Simulation summary

Calculations on CrO$_{2}$Cl$_{2}$ + HI → CrO$_{2}$ClI + HCl (gas-phase protonolysis) with ωB97X-D3(BJ) yield a Cr-I distance (new bond in the first product) of 2.45 Å, a Cr-I Mayer bond order (new bond in the first product) of 1.16, a Hirshfeld charge on the Cr in the first product of 0.63 e, a H-Cl distance (new bond in the second product) of 1.28 Å and a H-Cl Mayer bond order (new bond in the second product) of 0.99.